transition-state theory on r2SCAN+rVV10 predicts that the reaction N-H* + MoOCl4 → N-MoOCl3* + HCl on TiN(111) surface with 1 ML of NH at the lattice positions of the next N layer (0.93 nm² cell, gas at 10 Pa) (remark: this method missed its lab check on sticking probabilities; crowded by its periodic images; its electronic state is in doubt; the adsorbed molecule is an ion; the path was followed in a higher electronic state; the saddle may be that of another motion) has an Arrhenius activation energy of the reaction from the adsorbed state at 250 °C of 2.28 eV, a log10 of the forward prefactor in s⁻¹ at 250 °C, with the adsorbed state as the initial state of 14.1 and a log k (base 10, k in s⁻¹) for the surface reaction from the adsorbed state at 250 °C of -7.9. transition-state theory on HSE06-D3(BJ)//r2SCAN+rVV10 predicts that HfCl4 adsorbed on Si(110), with one H on each top Si atom (1.25 nm² cell, gas at 10 Pa) (remark: not checked against measurements) has a log₁₀ of the equilibrium fractional surface coverage of the undissociated molecule at 250 °C, reactions excluded of -7.9. transition-state theory on r2SCAN+rVV10 gives the reaction C3H9OSi* + H* → C3H10OSi at a full inhibitor layer of (dimethylamino)trimethylsilane (bound by SiMe3(NMe2) + H* → SiC3H9* + C2H7N; 3.1 per nm²) on hydroxylated monoclinic HfO2(-111), with 2.3 terminal OH and 2.3 bridging OH per nm² (1.31 nm² cell) (remark: this method missed its lab check on layers' densities and losses; a lower path may exist) a forward Arrhenius activation energy at 250 °C of 0.85 eV, a log10 of the forward Arrhenius prefactor in s⁻¹ at 250 °C of 13.4, a log10(k_f/s⁻¹) at 250 °C of 5.3 and a log10 of the reverse rate constant in s⁻¹ at 250 °C of 10.8. r2SCAN+rVV10 gives the reaction Co(C5H5)* + H2 → CoH* + CpH on methylated amorphous SiO2 (a model of SiOCH), with 2.8 Si-CH3 and 1.4 OH per nm², carrying the product of O-H* + CoCp2 → O-Co(C5H5)* + CpH (1.45 nm² cell) (remark: one patch of a glass that a learned potential made; the precursor's own reaction is doubtful; the slab may have a lower form) a ZPE(TS) − ZPE(separated reactants) of 0.15 eV. optB88-vdW//r2SCAN+rVV10 gives the reaction Ru(acac)3 → Ru(acac)2* + acac* (Ru(acac)3 = tris(acetylacetonato)ruthenium) at a full inhibitor layer of aniline (bound by aniline → C6H6N* + ½ H2; 1.9 per nm²), less one molecule per cell, on pristine Ru(0001) (1.57 nm² cell) (remark: not checked against measurements; its electronic state is in doubt) an energy change of reaction from isolated reactants to adsorbed products of -2.19 eV. transition-state theory on r2SCAN+rVV10 gives the reaction [C4H9S]* + HfCl4 → Cl* + [C4H9S]HfCl3 at a full inhibitor layer of butanethiol (bound by BuSH + OH* → C4H9S* + H2O; 3.8 per nm²) on non-crystalline RuO2 skin on Ru(0001) carrying 3.8 OH groups per nm² (native oxide of ruthenium, modelled) (1.57 nm² cell, gas at 10 Pa) (remark: not checked against measurements; from a constrained structure, not a true saddle; its electronic state is in doubt; one patch of a glass that a learned potential made; with estimated vibrations) an Arrhenius activation energy of the reaction from the adsorbed state at 250 °C of 1.48 eV, a log10 of the forward prefactor in s⁻¹ at 250 °C, with the adsorbed state as the initial state of 13.1, a log k (base 10, k in s⁻¹) for the surface reaction from the adsorbed state at 250 °C of -1.1 and a log10 of the reactive sticking coefficient at 250 °C of -10.9. transition-state theory on rev-vdW-DF2//r2SCAN+rVV10 predicts that the reaction RuO4 → RuO3* + O* on W(110) with a (2×1) array of threefold-coordinated O adatoms at a coverage of 0.5 ML (1.13 nm² cell, gas at 10 Pa) (remark: this method missed its lab check on sticking probabilities; a higher saddle may lie on the way; a lower path may exist; other bonds change too) has a log10 of the reverse rate constant in s⁻¹ at 250 °C of 10.7. rev-vdW-DF2//r2SCAN+rVV10 predicts that the reaction Ta(NMe2)5 → Ta(NMe2)4* + NMe2* (Ta(NMe2)5 = pentakis(dimethylamido)tantalum) at a full inhibitor layer of bis(dimethylamino)dimethylsilane (bound by SiMe2(NMe2)2 → SiC4H12N* + C2H6N*; 1.3 per nm²) on distorted bare cubic TaN(100) surface (1.54 nm² cell) (remark: not checked against measurements; a product has no bond to the surface, and might desorb; its electronic state is in doubt; the ideal slab's distortion is peculiar to this cell) has an energy change of reaction from isolated reactants to adsorbed products of -0.06 eV. optB88-vdW//r2SCAN+rVV10 gives the reaction O-[C8H11O2Si]* + MoO2Cl2 → O-MoO2Cl* + [C8H11O2Si]Cl at a full inhibitor layer of trimethoxy(phenyl)silane (bound by SiPh(OMe)3 + H* → SiC8H11O2* + CH4O; 1.8 per nm²), less one molecule per cell, on amorphous Al2O3 with 7.2 OH/nm² (1.11 nm² cell) (remark: not checked against measurements; one patch of a glass that a learned potential made; the slab has a lower form) an energy change of reaction from isolated reactants to adsorbed products of -0.59 eV. transition-state theory on rev-vdW-DF2//r2SCAN+rVV10 predicts that the reaction MoO2Cl2 → MoO2Cl* + Cl* at a full inhibitor layer of butanethiol (bound by BuSH + OH* → C4H9S* + H2O; 5.7 per nm²), less one molecule per cell, on wurtzite CoO(0001) with 5.7 bridging OH per nm² (a model of cobalt's native oxide) (1.40 nm² cell, gas at 10 Pa) (remark: not checked against measurements; a product has no bond to the surface, and might desorb; a surface atom is drawn up, over an unknown barrier; from a constrained structure, not a true saddle; the product can fall back, so it assumes a further step that takes 1 s; the top may be a constrained point on the way into the layer; this method nearly closes the oxide's gap; with estimated vibrations) has a log10(r_net / s⁻¹) per site at 250 °C, competing reactions neglected of -4.7, a log10(r_net / s⁻¹) per site at 400 °C, competing reactions neglected of -6.6 and a log10(r_net / s⁻¹) per site at 550 °C, competing reactions neglected of -7.7. transition-state theory on rev-vdW-DF2//r2SCAN+rVV10 gives the reaction [C4H7O]* + MoCl5 → Cl* + [C4H7O]MoCl4* at a full inhibitor layer of butanal (bound by butanal → C4H7O* + ½ H2; 6.1 per nm²) on bare Co(0001) (1.47 nm² cell, gas at 10 Pa) (remark: not checked against measurements; a structure isn't fully relaxed; an upper limit; from a constrained structure, not a true saddle; the adsorbed precursor is ionized, so this holds only at about one per cell; the final products' energy is unknown; the top may be a constrained point on the way into the layer; the true top may be higher; with estimated vibrations) a log10(r_net / s⁻¹) per site at 250 °C, competing reactions neglected of -29.7, a log10(r_net / s⁻¹) per site at 400 °C, competing reactions neglected of -23.3 and a log10(r_net / s⁻¹) per site at 550 °C, competing reactions neglected of -19.2. transition-state theory on rev-vdW-DF2//r2SCAN+rVV10 predicts that the reaction [C6H5N]H* + Al(iBu)3 → [C6H5N]Al(iBu)2* + isobutane (Al(iBu)3 = triisobutylaluminium) at a full inhibitor layer of aniline (bound by aniline → C6H6N* + ½ H2; 5.4 per nm²), less one molecule per cell, on pristine Cu(111) (1.48 nm² cell, gas at 10 Pa) (remark: not checked against measurements; a lower path may exist; from a constrained structure, not a true saddle; with estimated vibrations) has a log k (base 10, k in s⁻¹) for the surface reaction from the adsorbed state at 250 °C of -18.5. r2SCAN+rVV10 gives tricarbonyl(trimethylenemethane)ruthenium adsorbed on a full inhibitor layer of aniline (bound by aniline + OH* → C6H6N* + H2O; 3.3 per nm²) on (0001)-oriented hexagonal La2O3 with a hydroxyl-terminated surface carrying 10.0 OH sites per nm² (1.20 nm² cell) (remark: the slab has a lower form; the surface has many forms, and lower ones may exist) a minimum interatomic distance between O of the adsorbed molecule and H of the substrate surface of 2.18 Å, a z-position of the precursor Ru relative to the top heavy atom of the undisturbed layer of 1.4 Å and a net QTAIM (Bader) charge of the adsorbed species of -0.03 e. transition-state theory on optB88-vdW//r2SCAN+rVV10 gives the reaction MoO2Cl2 → MoO2Cl* + Cl* at a full inhibitor layer of butyltrihydroxysilane (bound by Si(nBu)(OH)3 → SiC4H11O3* + ½ H2; 5.2 per nm²) on bare Mo(110) (1.54 nm² cell, gas at 10 Pa) (remark: not checked against measurements; from a constrained structure, not a true saddle; the adsorbed precursor is ionized, so this holds only at about one per cell; the inhibitors move aside, over an unknown barrier; the reference layer relaxed to a lower form; the top may be a constrained point on the way into the layer; with estimated vibrations) a log k (base 10, k in s⁻¹) for the surface reaction from the adsorbed state at 400 °C of -6.3.